Simulation summary

At the r²SCAN level, the C54 TiSi$_{2}$(001)/wurtzite AlN(000$\bar{1}$) (N-terminated) coincidence interface with As at a substitutional Si site (one solute per 0.79 nm² of interface, 4:9 surface-cell match, rotation angle 0.1°, AlN under 2.5% and 1.9% in-plane strain, a shortest, c longest) (remark: not checked against measurements; an idealized interface, with no sites tried inside the AlN; the conductor would break within itself first; the fracture surfaces are metastable) shows an E$_{FS}$^seg, bulk TiSi$_{2}$ substitutional site to TiSi$_{2}$ fracture surface (negative if bound) of -1.35 eV.